Computed values

PBE0-D3(BJ) on r2SCAN+rVV10 geometries run on hydrogenated amorphous silicon nitride (SiN:H) with 20% H (modelled as Si44N62H26), reaction Si-H + CH3OH → Si-OCH3 + H2 of one molecule with one Si-H bond, at one 1.49 Å bond picked for a low product, with the attacked Si bonded to 1 H and 3 N, and the leaving H to 1 Si (remark: not checked against measurements; the glass is a bond-switching model) finished: energy of the pre-reaction complex relative to the gas-phase molecule and the bare glass = -0.75 eV
RPBE//rev-vdW-DF2 run on the reaction C2H2* + O* → CHC* + OH* on Mo(111) (remark: not checked against measurements) finished: ΔE_rxn (species adsorbed separately) = 0.05 eV
r²SCAN run on a-In-Ga-O (cation ratio In:Ga = 2:1), O atom (bonded to 3 In and 1 Ga at 1.82 to 2.46 Å), defect-free, quenched sample 1 (remark: such values missed their lab check; a learned potential made the glass) finished: ¹⁷O quadrupolar coupling constant C_Q = 2.92 MHz, EFG asymmetry parameter η = 0.43
r²SCAN run on host O atom near the interface of a-Al2O3 on a-InGaZn4O7, 6.7 Å into the amorphous InGaZn4O7 from interface 2, total charge +1, reaction: O-H → H on another O, sought towards the channel's middle (remark: one path at one site in one model; the products have a lower arrangement; only H's modes are counted; not checked against measurements) finished: zero-point energy correction to the forward activation energy, with hydrogen = -0.126 eV, zero-point energy of the transition state minus that of the reactant state, with deuterium = -0.089 eV, ΔZPE of the reverse barrier with hydrogen = -0.143 eV, zero-point contribution to the barrier of the back reaction with deuterium = -0.101 eV, zero-point vibrational energy (ZPVE) correction to the energy of reaction, with H = 0.017 eV, ZPE correction to ΔE_rxn with D in place of H = 0.012 eV